Simulation summary

compound, space group, method, result
La2Co2Zn3, "C2/m, no. 12", DFT-r2SCAN, average Bader volume of La 22.6 Å³; average Bader volume of Co 17.5 Å³; average Bader volume of Zn 18.0 Å³
Mn3Al, "Fm-3m, no. 225", DFT-r2SCAN, E_form -0.16 eV per atom